Formula & Case & Functional & Remark & ¹¹⁵In quadrupolar coupling constant C_Q [MHz] \\
\hline
a-InGaZnO4 at a low density of 4.75 g/cm³ & In atom (bonded to 5 O at 2.03 to 2.28 Å), non-defective cell, melt-quench realization 1 & HSE06 on r2SCAN geometries & such values missed their lab check, which had only other elements; a learned potential made the glass & 243 \\